Within rev-vdW-DF2//r2SCAN+rVV10, the reaction [CH2O]* + Mo(cht)(CO)3 → [CH2O]Mo(cht)(CO)2* + CO (Mo(cht)(CO)3 = tricarbonyl(cycloheptatriene)molybdenum) at a full inhibitor layer of trimethoxy(propyl)silane (bound by Si(nPr)(OMe)3 → SiC5H13O2* + CH2O* + ½ H2; 2.0 per nm²) on bare W(110) (1.48 nm² cell) (remark: not checked against measurements; the separated products may be too high) is found to have a ΔE, separated reactants → separated products of 1.43 eV.
An O atom (bonded to 1 In, 1 Ga and 1 Zn; to 2 In and 1 Ga without the defect; 3.49 Å from the defect) at interstitial H (charge +1; as a hydroxyl; nearest metals Zn at 2.5 Å, In at 2.6 Å, Ga at 2.9 Å, Zn at 2.9 Å and Zn at 3.1 Å) in a-InGaZnO4 (cooling rate 3 K/ps) was studied in LAK on r2SCAN geometries (remark: such values missed their lab check; a learned potential made the glass; includes a lasting rearrangement of the glass), where its nuclear quadrupole coupling constant C_Q of ¹⁷O equals -4.24 MHz.
Within r²SCAN, the (111) coherent twin boundary in cubic C (carbon) [Fd-3m] (compressed by 3% perpendicular to the plane, with the work term for that constant stress included) (remark: not checked against measurements) is found to have a fault energy per unit area of 248 mJ/m².
Within transition-state theory on r2SCAN+rVV10, the reaction Ru(EtCp)2 → C14H17Ru* + H* (by C-H scission; Ru(EtCp)2 = bis(ethylcyclopentadienyl)ruthenium) at a full inhibitor layer of chlorotrimethylsilane (bound by SiMe3Cl → SiC3H8Cl* + ½ H2; 1.9 per nm²), less one molecule per cell, on bare Ru(0001) (1.57 nm² cell, gas at 10 Pa) (remark: not checked against measurements; an unconfirmed saddle; assumes that the H is carried off; the inhibitors move aside, over an unknown barrier; the reference layer relaxed to a lower form; with estimated vibrations) is found to have a log10 of net reaction events per site per second at 150 °C, disregarding competing reactions of 4.2, a log10 of net reaction events per site per second at 250 °C, disregarding competing reactions of 4.1 and a log10 of net reaction events per site per second at 350 °C, disregarding competing reactions of 4.1.
C on Al's site in alpha-Al2O3 [R-3c] (in its lowest form at each charge) was studied in HSE06 (remark: the supercell may bias an open shell's anisotropy; not checked against measurements), where its (0/-1) charge transition level above the VBM at -1.5% hydrostatic volume change equals 5.081 eV, its (0/-1) charge transition level above the VBM at +1.5% hydrostatic volume change equals 4.992 eV, its ε(0/-1) − E_VBM at -2% biaxial (001) strain equals 5.240 eV, its defect level E(0/-1) − Ev, uniaxially stressed along [100] to -1% strain equals 5.071 eV and its defect level E(0/-1) − Ev, uniaxially stressed along [100] to +1% strain equals 4.963 eV.
Interstitial As in Si2N2O [Cmc21] (in the lowest form on its migration path) was studied in DD-r2SCAN (remark: a rival form or path lies close; not checked against measurements), where its relaxation volume for q = -1, EF at the VBM equals 11.8 Å³ and its defect relaxation volume in charge state -1 at EF = E_CBM equals 1.7 Å³.
The Ta interstitial (Ta_{i}) in orthorhombic ordered Hf0.5Zr0.5O2 [Cmmm] (best-case growth conditions for incorporation, μ_Ta = 0 eV with the elemental standard state as zero) was studied in r2SCAN with HSE06 band edges (remark: a lower state may be missing; not checked against measurements), where its defect formation energy at the valence band maximum (q = +3) equals -7.66 eV, its defect formation energy at the valence band maximum (q = +2) equals -3.68 eV, its defect formation energy at the valence band maximum (q = +1) equals 0.32 eV, its defect formation energy at the valence band maximum (q = 0) equals 4.49 eV, its defect formation energy at the valence band maximum (q = -1) equals 8.93 eV and its defect formation energy at the valence band maximum (q = -2) equals 13.80 eV.
Within r2SCAN+rVV10//rev-vdW-DF2, an adlayer of tmm on Al/Ru-terminated RuAl(110) (1.01 nm² cell, tmm: trimethylenemethane) (remark: not checked against measurements; a forced packing, past saturation; the slab's lower magnetic state isn't used) is found to have an average formation energy per adsorbate at a coverage of 4.9 nm⁻², relative to gas-phase CH4 and H2 of 4.47 eV and an average formation energy per adsorbate at a coverage of 5.9 nm⁻², relative to gas-phase CH4 and H2 of 5.05 eV.
the gas-phase dissociative ionization e⁻ + BMe2I → BMe2⁺ + I + 2 e⁻ was studied in B2GP-PLYP-D3(BJ)//ωB97X-D3(BJ) (remark: not checked against measurements), where its thermochemical threshold at 0 K equals 9.65 eV.
Within DD-RSH-CAM, the Ti interstitial (Ti_{i}) in Si (elemental silicon) (remark: a lower state may be missing; a less sure level; less sure for a partly filled d or f shell; a charge may not be stable; this method missed its lab check) is found to have a (+/2+) level relative to the valence band maximum of 0.16 eV and a (+/2+) level's depth below the conduction band minimum of 0.93 eV. When Si (Fd-3m) is measured, the defect level above the valence band is 0.29 eV (for Ti, double donor, interstitial Ti) and the defect level above the valence band is 0.29 eV (for Ti, double donor, interstitial Ti, trap H180, apparent activation energy, DLTS).
Within r2SCAN on r2SCAN+rVV10 geometries, a Si atom (bonded to N and 3 C; one of 2 alike) of intact adsorbed SiMe3(NHSiMe3) on Ir(111) with one fcc-bound O atom per four top-layer Ir atoms (2×2 periodicity) (coverage 0.98 × 10¹⁴ cm⁻²) is found to have a net Bader charge of the silicon atom in the ground state of 2.87 e, a Bader charge of Si with the core hole (hole charge included) of 2.16 e, a screening electrons gained by the adsorbate with the core hole (Bader count, which overstates charge transfer) of 0.31 and a spread of the Si 2p3/2 initial-state shifts across like atoms (highest minus lowest) of 0.27 eV.
SiCl3CH3(ads) → SiCl2CH3(ads) + Cl(ads) on TiSi(210) (Si termination, b < c < a setting) was studied in r2SCAN+rVV10//rev-vdW-DF2 (remark: the same calculation in rev-vdW-DF2 missed its lab check), where its Ea from the adsorbed reactant equals 0.39 eV and its ETS relative to the gas-phase reactant equals -0.25 eV.
A Zn atom (bonded to 4 O at 1.99 to 2.07 Å) in amorphous mixed oxide of indium, gallium and zinc in the atomic proportions 1:4:1 (defect-free quenched configuration #1) was studied in r2SCAN with semicore states (remark: such values missed their lab check; a learned potential made the glass), where its electric quadrupole interaction constant C_Q(⁶⁷Zn) equals -20.3 MHz.
Within RPBE on rescaled r2SCAN geometries, the Ti-Ti pair (Ti on Al's site) in NiAl [Pm-3m] (CsCl type structure, 108-site supercell) (remark: not checked against measurements; may not be converged with the k-mesh) is found to have an E_bind for the most energetically favourable geometry found (positive if bound) of 0.037 eV.
an adlayer of MoCp on Mo(321) (1.67 nm² cell) was studied in r2SCAN+rVV10//rev-vdW-DF2 (remark: not checked against measurements), where its average formation energy per adsorbed species at 0.6 per square nanometre, referred to solid molybdenum and the gases CH4 and H2 equals 4.33 eV, its average formation energy per adsorbed species at 1.2 per square nanometre, referred to solid molybdenum and the gases CH4 and H2 equals 4.11 eV, its average formation energy per adsorbed species at 1.8 per square nanometre, referred to solid molybdenum and the gases CH4 and H2 equals 4.19 eV, its average formation energy per adsorbed species at 2.4 per square nanometre, referred to solid molybdenum and the gases CH4 and H2 equals 4.16 eV, its average formation energy per adsorbed species at 3.6 per square nanometre, referred to solid molybdenum and the gases CH4 and H2 equals 4.65 eV and its average formation energy per adsorbed species at 4.2 per square nanometre, referred to solid molybdenum and the gases CH4 and H2 equals 4.89 eV.
Within ωB97M-V/SMD//B3LYP-D4, the aqueous GeH(GeH3)2–H + F⁻ reaction (Ge–H scission, cluster model of germanium) (with 3 extra water molecules treated explicitly, 1 mol L⁻¹ etchant, direct pathway involving no adduct) (remark: this method missed its lab check; ωB97M-V's barriers for Ge and SiGe are far above those from measured etch rates) is found to have a gas-phase electronic contribution to ΔG‡ at 25 °C of 68.5 kJ mol⁻¹, a continuum solvation correction ΔΔG_solv to the free-energy barrier at 25 °C of 54.4 kJ mol⁻¹, a contribution of the zero-point energy change to the free energy of activation at 25 °C of -2.6 kJ mol⁻¹, a thermal enthalpy component of the free energy barrier at 25 °C of -0.9 kJ mol⁻¹ and a -TΔS term in the Gibbs free energy barrier at 25 °C of 56.3 kJ mol⁻¹.
a short-circuited metal-ferroelectric-metal capacitor of P4mm KNbO3(001) with MoO2-terminated SrMoO3(001) as the metal (17 cation layers, KO-terminated, cubic perovskite SrMoO3 strained to match the film, abrupt interfaces, single domain) was studied in PBEsol on r2SCAN+rVV10 geometries (remark: the same calculation in HSE06 missed its lab check; sensitive to the k-mesh; carriers spilled into the film in r2SCAN+rVV10, so barriers and fields reflect a pinned band edge, not the interface), where its electron Schottky barrier height with polarization pointing away from the interface equals -0.03 eV, its n-type SBH (polarization into the interface) equals -0.45 eV, its hole SBH at the interface on the tail side of the polarization vector equals 1.58 eV and its hole barrier Φh at the interface with positive bound polarization charge equals 1.99 eV.
Within HSE06 (partly with r2SCAN force constants) + T-matrix and Boltzmann transport, Mn at the C position in 3C-SiC [F-43m] (net charge +2, 3 unpaired e⁻, Mn relaxes off-site to a V-Mn_i-like complex, 1E20 defects/cc, no scattering by free electrons or holes, 300 K, single-mode relaxation time approximation) (remark: the same calculation in r2SCAN missed its lab check on dopants that give free carriers; the defect's scattering is probably a little low; leaves out scattering by the defect's spin or reorientation; may not be converged in the phonon mesh; from a small supercell, whose images affect the defect strongly) is found to have a 50% accumulation frequency of the lattice thermal conductivity of 1.9 THz and a phonon MFP Λ at κ_cum/κL = 50% of 3900 nm.
Within LDA, parallel-stacked bilayer InSe halfway between the AbbA BccB and AbbA CaaC stackings (P = 2 GPa along the layer normal, ABC notation starting at the bottom, uppercase for anion sites) (remark: not checked against measurements) is found to have an energy (enthalpy) relative to AbbA BccB stacking of 46.13 meV per unit cell and a d_int (distance between the layers' facing atomic planes) of 2.762 Å.
Within PBEsol on HSE06 geometries, an O vacancy with added H (charge +1; 1.0 Å into the β-Ga2O3 from the interface; nearest its centre are H at 0.0 Å, Ga at 1.7 Å and Ga at 1.7 Å) in a stack of amorphous Al2O3 on β-Ga2O3(-201) (remark: atoms' shifts narrowly missed their lab check; one small model of the interface; the glass has partly ordered) is found to have a defect-induced initial-state ΔEB(O 1s) for one atom at a distance of 2.9 Å from the defect center of 0.36 eV, an average initial-state O 1s BE shift due to the defect for 2 atoms 3.0 Å from its center of 0.41 eV, an average initial-state O 1s BE shift due to the defect for 2 atoms 3.1 Å from its center of 0.52 eV and a defect-induced initial-state ΔEB(Al 2p) for one atom at a distance of 3.2 Å from the defect center of 0.23 eV.
the gas-phase reaction CH2CCHC(CH2)OH → CH2CCHCCH + H2O was studied in PBE0-D3(BJ), where its transition-state imaginary frequency, given as a positive number equals 594 cm^-1, its C-H bond length in the transition state (breaking bond) equals 1.638 Å, its C-O bond length in the transition state (breaking bond) equals 1.458 Å and its forming O-H bond distance at the TS equals 1.159 Å.
wurtzite Al0.75Sc0.25N doped with 8.33% B on the cation sites (ε = -1% (biaxial), (0001) film, Al32Sc12B4N48 SQS supercell, collective wurtzite-to-wurtzite inversion via the layered-hexagonal geometry) was studied in PBEsol (remark: the same calculation in r2SCAN+rVV10 missed its lab check; real films switch at far lower fields), where its intrinsic coercive field from max. dE/dP along the path, forward switching equals 21.6 MV/cm and its intrinsic coercive field for backward switching, from the steepest slope of the energy path equals 21.5 MV/cm.
Within HSE06 ΔSCF on r2SCAN geometries, Si on In's site next to Si on In's site in bixbyite In2O3 [Ia-3] (charge +2, on the In site with 6 O at 2.13 to 2.23 Å, atom: O with 1 Si at 1.69 Å and 2 In at 2.35 to 2.48 Å, 1.7 Å from the defect) (remark: such values missed their lab check) is found to have an O 1s binding energy shift with respect to the pristine bulk of 1.13 eV.
Within ωB97M-V//ωB97X-D3(BJ), the Cl⁻ + ZrCl3(AsH3) dissociation channel of isolated ZrCl4(AsH3)⁻ (remark: not checked against measurements) is found to have a dissociation energy at 0 K of 2.75 eV.